formula	system	functional	remark	result
Ir(CH₂CCH₂)(ads) → Ir(ads) + CH₂CCH₂(ads) on Ir(211)	-	harmonic transition-state theory on RPBE//rev-vdW-DF2	-	log10 of the forward rate constant in s⁻¹ at 200 °C 3.4; log10 of the forward rate constant in s⁻¹ at 300 °C 5.0; log10 of the forward rate constant in s⁻¹ at 400 °C 6.2; log10 of the reverse rate coefficient in s⁻¹ per surface site at 300 °C, for unit coverages of the reacting species 6.6
reaction MoO2(acac)2* → MoO(acac)2* + O* on Mo(110) precovered with 3.4 C2H5 per nm²	1.75 nm² cell, acac: acetylacetonate	harmonic transition-state theory on rev-vdW-DF2	this method missed its lab check on clean surfaces' barriers; may be too fast, as any rise to the separated fragments isn't counted	log10 of the forward rate constant in s⁻¹ at 200 °C 5.7; log10 of the forward rate constant in s⁻¹ at 300 °C 6.9; log10 of the forward rate constant in s⁻¹ at 400 °C 7.8; log10(sr) at 300 °C, with sr the reactive sticking coefficient without blocking by the layer 0.0
reaction RuF* → Ru* + F* on Ru(0001) precovered with 7.9 SiF per nm²	cell cross-section 1.02 nm^2	harmonic transition-state theory on RPBE//rev-vdW-DF2	the layer rearranges into a lower form than its reference; the layer has a lower arrangement that the search missed; the barrier may be too high, as the path starts above the reactants' lowest state; counts from the reactant's rearranged layer; the top may be too high, as its layer is in a higher form than the reactant's; the search may have missed a lower arrangement of the layer; a lower path, on which other bonds change too, may exist	log10 of the forward rate constant in s⁻¹ at 200 °C -7.9; log10 of the forward rate constant in s⁻¹ at 300 °C -4.3; log10 of the forward rate constant in s⁻¹ at 400 °C -1.8
surface reaction SiH(ads) → H(ads) + Si(ads) on Rh(211)	-	harmonic transition-state theory on r2SCAN+rVV10//rev-vdW-DF2	the same calculation in rev-vdW-DF2 missed its lab check on barriers; the slab's lower magnetic state isn't used	log10 of the forward rate constant in s⁻¹ at 200 °C 13.0; log10 of the forward rate constant in s⁻¹ at 300 °C 13.1; log10 of the forward rate constant in s⁻¹ at 400 °C 13.1; log10 of the reverse rate coefficient in s⁻¹ per surface site at 300 °C, for unit coverages of the reacting species 9.6
reaction Ti(CH3CH(CH3)O)* → Ti(CH3C(CH3)O)* + H* on Si-terminated C49-TiSi2(021) (axes a < c < b)	-	harmonic transition-state theory on optB88-vdW//rev-vdW-DF2	the same calculation in rev-vdW-DF2 missed its lab check on barriers; the barrier may be too low, as DFT didn't follow the whole path	log10 of the forward rate constant in s⁻¹ at 200 °C 3.8; log10 of the forward rate constant in s⁻¹ at 300 °C 5.4; log10 of the forward rate constant in s⁻¹ at 400 °C 6.5; log10 of the reverse rate coefficient in s⁻¹ per surface site at 300 °C, for unit coverages of the reacting species 7.9